[DFT-LDA] AlAs, (10-10) film, about 14 Å thick, with N for the outermost As: ionization potential = 5.00 eV
[DFT-LDA] fcc Ac, (110) facet, 7.8 Å film (remark: doubtful): density of states within about 0.2 eV of the Fermi level = 1.865 states/eV per atom